First-principles data

At the DD-PBE0 on HSE06 geometries level, Y on the Hf site neighboring interstitial Li in monoclinic HfO<sub>2</sub> [P2<sub>1</sub>/c] (charge -1, spin 1/2, about C1 symmetry, nucleus: Hf with 7 O at 2.05 to 2.23 Å, 3.31 Å from the atom with the most spin) (remark: this charge is never the stable one) shows a N↑ − N↓ in the atom's Voronoi cell of 0.030 electrons.